Simulation summary

Crystal & Symmetry & Case & Method & Remark & Result & experiment \\
\hline
orthorhombic beryllium silicon nitride & - & no spin & r2SCAN & - & calculated smallest valence-to-conduction band separation at the same k-point 5.96 eV & - \\
monoclinic MgBe$_{2}$Te$_{3}$ & Cc & - & HSE06 & - & calculated smallest valence-to-conduction band separation at the same k-point 3.10 eV; calculated band gap including spin-orbit coupling 2.47 eV & - \\
MnCr2O8 & P-3 & - & HSE06 & - & calculated smallest valence-to-conduction band separation at the same k-point 2.95 eV & - \\
orthorhombic DyAsTe & Pnma & - & HSE06 & 4f levels left out & calculated smallest valence-to-conduction band separation at the same k-point 0.66 eV; calculated band gap including spin-orbit coupling 0.55 eV & - \\
monoclinic Y$_{4}$C$_{7}$ & P2$_{1}$/c & - & r²SCANh & - & calculated smallest valence-to-conduction band separation at the same k-point 1.34 eV; ρ$_{calc}$ 4.60 g cm⁻³; energy relative to competing phases -51 meV per atom & - \\
triclinic Na$_{4}$TeO$_{5}$ & P$\bar{1}$ & - & r²SCANh & - & calculated smallest valence-to-conduction band separation at the same k-point 4.05 eV; ρ$_{calc}$ 4.14 g cm⁻³; energy relative to competing phases -81 meV per atom & - \\
triclinic Lu$_{2}$ZrO$_{5}$ & P$\bar{1}$ & - & HSE06 & - & calculated smallest valence-to-conduction band separation at the same k-point 5.17 eV & - \\
LiNO₃ & R-3c, rhombohedral & NSP calculation & r²SCANh & - & calculated smallest valence-to-conduction band separation at the same k-point 5.17 eV; ρ$_{calc}$ 2.44 g cm⁻³ & LiNO3 (R-3c): density = 2.38 g/cm³ (298 K) \\
tetragonal BeAu$_{2}$SiSe$_{4}$ & I$\bar{4}$ & - & HSE06 & - & calculated smallest valence-to-conduction band separation at the same k-point 1.36 eV & - \\
monoclinic Sc$_{2}$SnTe$_{4}$ & C2/m & - & HSE06 & - & calculated smallest valence-to-conduction band separation at the same k-point 1.00 eV; calculated band gap including spin-orbit coupling 0.27 eV & - \\
orthorhombic BiSbSe$_{3}$ & - & - & HSE06 & - & calculated smallest valence-to-conduction band separation at the same k-point 1.41 eV & - \\
MgZnTe2 & P-4m2 & - & HSE06 & - & calculated smallest valence-to-conduction band separation at the same k-point 2.47 eV; calculated band gap including spin-orbit coupling 2.17 eV; ρ$_{calc}$ 4.57 g cm⁻³; energy relative to competing phases 16 meV per atom & - \\
La7Ta3W4O30 & R3 & - & HSE06 & - & calculated smallest valence-to-conduction band separation at the same k-point 4.85 eV; calculated band gap including spin-orbit coupling 4.71 eV & - \\
monoclinic NaBi$_{5}$Nb$_{4}$O$_{18}$ & Cm & - & HSE06 & - & calculated smallest valence-to-conduction band separation at the same k-point 4.28 eV; ρ$_{calc}$ 7.48 g cm⁻³; energy relative to competing phases 1 meV per atom & Na0.5Bi2.5Nb2O9 (alloy, Aurivillius, Cmc21): optical gap = 3.46 eV (ceramic, 298 K, Tauc-Lorentz gap, spectroscopic ellipsometry) \\
Hg2CdTe2S & P3m1 & - & HSE06 & - & calculated smallest valence-to-conduction band separation at the same k-point 0.17 eV; calculated band gap including spin-orbit coupling 0.00 eV & - \\
monoclinic Sr$_{3}$B$_{2}$S$_{6}$ & C2/c & - & HSE06 & - & calculated smallest valence-to-conduction band separation at the same k-point 3.28 eV & - \\
orthorhombic Na$_{2}$CuAs & Cmcm & - & HSE06 & - & calculated smallest valence-to-conduction band separation at the same k-point 1.38 eV & - \\
Bi2Sn2S5 & P-3m1 & - & HSE06+D3 & - & calculated smallest valence-to-conduction band separation at the same k-point 0.69 eV; ρ$_{calc}$ 6.22 g cm⁻³; energy relative to competing phases 70 meV per atom & - \\
CdZnO2 & I-42d & - & HSE06 & - & calculated smallest valence-to-conduction band separation at the same k-point 1.45 eV; calculated band gap including spin-orbit coupling 1.45 eV & - \\
monoclinic Na$_{2}$CdGe$_{2}$Se$_{6}$ & Cc & - & HSE06 & - & calculated smallest valence-to-conduction band separation at the same k-point 2.45 eV & - \\
monoclinic ordered Na$_{1.5}$Li$_{0.5}$HfS$_{3}$ & C2/m & - & HSE06 & - & calculated smallest valence-to-conduction band separation at the same k-point 3.17 eV; calculated band gap including spin-orbit coupling 2.94 eV; ρ$_{calc}$ 4.29 g cm⁻³; energy relative to competing phases 14 meV per atom & - \\
monoclinic Zn$_{2}$TeO$_{5}$ & C2/c & - & HSE06 & - & calculated smallest valence-to-conduction band separation at the same k-point 3.27 eV & - \\
triclinic ordered AgCd$_{0.5}$Zn$_{1.5}$GaS$_{4}$ & P1 & - & HSE06 & - & calculated smallest valence-to-conduction band separation at the same k-point 2.71 eV & - \\
orthorhombic SrGd$_{2}$BeO$_{5}$ & Pna2$_{1}$ & - & HSE06 & - & calculated smallest valence-to-conduction band separation at the same k-point 5.56 eV & - \\
monoclinic CaCo$_{3}$O(PO$_{4}$)$_{3}$ & P2$_{1}$/m & - & r²SCANh & - & calculated smallest valence-to-conduction band separation at the same k-point 1.75 eV; ρ$_{calc}$ 3.72 g cm⁻³; energy relative to competing phases 16 meV per atom & - \\
Li2NbOF5 & Cm & - & HSE06 & - & calculated smallest valence-to-conduction band separation at the same k-point 6.12 eV & - \\
CaMg2As2 & P-3m1 & - & HSE06 & - & calculated smallest valence-to-conduction band separation at the same k-point 2.43 eV; calculated band gap including spin-orbit coupling 1.84 eV & - \\
orthorhombic Mg$_{2}$ZnSeS$_{2}$ & Cmc2$_{1}$ & - & HSE06 & - & calculated smallest valence-to-conduction band separation at the same k-point 3.78 eV; calculated band gap including spin-orbit coupling 3.71 eV; ρ$_{calc}$ 3.11 g cm⁻³; energy relative to competing phases 29 meV per atom & - \\
rhombohedral Zn$_{2}$Ga$_{2}$O$_{5}$ & R3m & - & HSE06 & - & calculated smallest valence-to-conduction band separation at the same k-point 2.98 eV; calculated band gap including spin-orbit coupling 2.97 eV & - \\
orthorhombic lanthanum metaphosphate (LaP$_{3}$O$_{9}$) & C222$_{1}$ & - & r²SCAN+rVV10 & - & calculated smallest valence-to-conduction band separation at the same k-point 5.68 eV & - \\
CuZn2InSe4 & I-42m & - & HSE06 & - & calculated smallest valence-to-conduction band separation at the same k-point 1.44 eV & - \\
α-ZrNI & Pmmn & - & HSE06 & - & calculated smallest valence-to-conduction band separation at the same k-point 2.19 eV & - \\